First-principles data

With PET-OMAD-S (machine-learned potential), we obtain for TaS in P-6m2, no. 187 a Hill shear modulus of 74.29 GPa, an aggregate Young's modulus Y (VRH) of 197.9 GPa, an elastic stiffness c11 of 245.8 GPa, an elastic stiffness c12 of 154.9 GPa, an elastic stiffness c13 of 165.4 GPa and an elastic stiffness c33 of 323.8 GPa. Calculations on ScPtZn in P-62m, no. 189 with PET-MAD-S 1.6 (machine-learned potential) yield a Hill shear modulus of 29.77 GPa, an aggregate Young's modulus Y (VRH) of 82.43 GPa, an elastic stiffness c11 of 173.3 GPa, an elastic stiffness c12 of 107.5 GPa, an elastic stiffness c13 of 110.4 GPa and an elastic stiffness c33 of 113.7 GPa. Calculations on Ge4CuSSe4 in R3m, no. 160 with MACE-MPA-0 (machine-learned potential) yield a Hill shear modulus of 9.02 GPa, an aggregate Young's modulus Y (VRH) of 24.24 GPa, an elastic stiffness c11 of 72.88 GPa, an elastic stiffness c12 of 33.67 GPa, an elastic stiffness c13 of 14.35 GPa and an elastic stiffness c33 of 20.27 GPa. Calculations on K3O4F in I4/mmm, no. 139 with SevenNet-l3i5 (machine-learned potential) yield a Hill shear modulus of 10.89 GPa, an aggregate Young's modulus Y (VRH) of 27.59 GPa, an elastic stiffness c11 of 42.15 GPa, an elastic stiffness c12 of 17.44 GPa, an elastic stiffness c13 of 8.39 GPa and an elastic stiffness c33 of 30.21 GPa.